Calculated properties

bare TiN(100), reaction [C3H4F3S]* + MoO2Cl2 → Cl* + [C3H4F3S]MoO2Cl at a full inhibitor layer of CF3C2H4SH (bound by CF3C2H4SH → C3H4SF3* + ½ H2; 5.6 per nm²), 1.78 nm² cell, gas at 10 Pa by transition-state theory on r²SCAN+rVV10 (remark: not checked against measurements; in the adsorbed product the ligand only bridges to the surface; other bonds change too; with estimated vibrations) → Arrhenius activation energy for product desorption into the gas phase at 400 °C 1.24 eV, log10 of the prefactor of desorption of the gaseous product in s⁻¹ at 400 °C 21.0, log10[k_des(product) (s⁻¹)] at 400 °C 11.7
OH-terminated amorphous HfO₂ (6.7 OH nm⁻²), reaction O-H* + HfCp(NMe2)3 → O-Hf(C5H5)(NMe2)2* + HNMe2 (HfCp(NMe2)3 = (cyclopentadienyl)tris(dimethylamido)hafnium) at a full inhibitor layer of 1,3-dimethylimidazol-2-ylidene (bound by IMe + H* → C5H9N2*; 0.8 per nm²), 1.19 nm² surface unit cell, gas-phase pressure of 10 Pa by transition-state theory on ωB97M-V//r²SCAN+rVV10 (remark: not checked against measurements; from a constrained structure, not a true saddle; one patch of a glass that a learned potential made; the rate leaves out the wait in a deeper state, so may be far too fast; the top may be a constrained point on the way into the layer; with estimated vibrations) → log10 of the net rate per site in s⁻¹ at 250 °C, for this reaction in the absence of competing ones 3.2, log10 of the net rate per site in s⁻¹ at 350 °C, for this reaction in the absence of competing ones 1.8
OH-terminated amorphous SiO₂ (4.1 OH nm⁻²), HfCl4 adsorbed on a full inhibitor layer of (dimethylamino)dimethyl(octyl)silane (bound by SiMe2(nOct)(NMe2) + H* → SiC10H23* + C2H7N; 2.8 per nm²), A = 1.45 nm² per cell by transition-state theory on r²SCAN+rVV10 (remark: not checked against measurements; one patch of a glass that a learned potential made; the slab has a lower form; with estimated vibrations) → Arrhenius parameter E_a of molecular desorption at 250 °C 0.54 eV, base-10 logarithm of the Arrhenius A factor for non-dissociative desorption in s⁻¹ at 250 °C 16.5, decadic logarithm of the molecular desorption rate constant in s⁻¹ at 150 °C 10.0, decadic logarithm of the molecular desorption rate constant in s⁻¹ at 250 °C 11.2, decadic logarithm of the molecular desorption rate constant in s⁻¹ at 350 °C 12.1
bare W(110), reaction Mo(NMe2)4 → Mo(NMe2)3* + NMe2* (Mo(NMe2)4 = tetrakis(dimethylamido)molybdenum) at a full inhibitor layer of aniline (bound by aniline → C6H6N* + ½ H2; 2.7 per nm²), 1.48 nm² cell, gas at 10 Pa by transition-state theory on r²SCAN+rVV10 (remark: not checked against measurements; from a constrained structure, not a true saddle; its electronic state is in doubt; with estimated vibrations) → log₁₀ of the Arrhenius prefactor for the surface reaction starting from the adsorbed state, in s⁻¹, at 250 °C 8.6, log10(k/s⁻¹) from the adsorbed state at 250 °C -30.1